Simulation summary

Q: What does DFT-PBE give for the Au(Cu)⁰ defect in AuCu [P-6m2, No. 187] (36-atom cell)?
A: The average displacement of first-nearest-neighbor atoms away from the defect site is 0.052 angstrom and the largest displacement of a host atom is 0.115 angstrom.